- a 5-atom Ag cluster on Ru(0001), with a quarter layer of O in hcp hollows (2×2), lowest flat-lying form: r²SCAN+rVV10 (remark: the slab's magnetism may be an artefact) d_min(Ag-Ag) in the cluster 2.75 Å, nearest-neighbor distance to a surface Ru atom 2.77 Å, Σq_Bader over the cluster atoms 0.40 e, Σm_Hirshfeld over the cluster atoms (spin only) 0.0 μ_B, adhesion energy relative to the free cluster frozen in its supported geometry (positive = bound) 7.62 eV